DFT results

Crystal  Symmetry  System  Theory  Remark  Result
surface reaction CH$_3$NCH$_2$_ads → CH$_3$NCH_ads + H_ads on HfN(100), Hf/N termination  -  -  harmonic transition-state theory on rev-vdW-DF2  this method missed its lab check on barriers; the program warned about an electronic state  log10 of the forward rate constant in s⁻¹ (200 °C) 6.7; log10 of the forward rate constant in s⁻¹ (300 °C) 7.8; log10 of the forward rate constant in s⁻¹ (400 °C) 8.6; log10 of the backward rate constant in s⁻¹ (300 °C, per site at unit coverages) 8.1; log10 of the reaction probability per collision from the gas (300 °C) 0.0
gaseous TiF4(AsH3)  -  name: (arsine)tetrafluorotitanium  ωB97M-V without VV10//ωB97X-D3(BJ)  not checked against measurements  mean static electronic polarizability 10.1 Å³
gas-phase dissociative ionization e⁻ + CrO2Me2 → CrO2Me⁺ (rearranged) + CH3 + 2 e⁻  -  -  r²SCAN-D4//ωB97X-D3(BJ)  not checked against measurements; the double hybrid and the other functionals disagree  thermochemical threshold energy at 0 K 10.71 eV
formation of cyclo[C(CHC)CCCHCH]* and H* from cyclo[C(CHC)CCHCHCH]* on the Rh(211) facet  -  -  rev-vdW-DF2  this method missed its lab check  activation barrier from the adsorbed reactant 0.68 eV
Sn at the Cu(111)/TaN(0001) coincidence interface with N-terminated WC-type TaN  -  one solute atom per 0.66 nm², matched at 4:3 surface cells, rotated by 30°, TaN strained by -0.6% and -0.6%  DFT (r2SCAN)  not checked against measurements; an idealized interface, with no sites tried inside the TaN; may not be fully relaxed; the fracture surfaces are metastable  free-surface segregation energy from a substitutional site in bulk Cu (negative if bound) (solute on the Cu fracture surface) -1.50 eV
alpha-quartz SiO$_2$  P3$_2$21  tin incorporated on the silicon sublattice neighboring carbon incorporated on the silicon sublattice, charge +1, spin 1/2, about C1 symmetry, nucleus: Si with 4 O at 1.61 to 1.62 Å, 3.44 Å from the atom with the most spin  DD-PBE0 on HSE06 geometries  the isotropic part lacks core polarization  isotropic ²⁹Si hyperfine coupling a 1.60 MHz; axial ²⁹Si hyperfine coupling b (A∥ = a + 2b) -0.46 MHz
an extra Ru atom in hydrogenated amorphous silicon, with 10% H  -  charge -1, Fermi level at mid-gap, mean over cells' lowest sites  PBEsol on r²SCAN geometries  not checked against measurements; a learned potential made the glass; an electronic state is unsure; the glass settled further in some cells  solution energy (against bulk Ru) -0.67 eV; solution energy (against a free Ru atom) -8.44 eV
the aqueous cleavage of the Hf-N bond of Hf(NH2)3-NHHf(NH2)3 (a cluster model of a nitrogen-rich nitride of Hf) by HF2⁻  -  3 further explicit waters, etchant at 1 mol/L, a path on which the metal first binds the new group  ωB97M-V/C-PCM//B3LYP-D4  this method missed its lab check; in ωB97M-V/SMD it lies below a neighboring minimum, so is no barrier from that side; includes the metal's uptake of water; the metal may hold too few waters; forms with a further bridge, which can be much lower, were left out  Gibbs energy of the first transition state relative to the separated reactants (Hf-F forms, 25 °C) -288.6 kJ/mol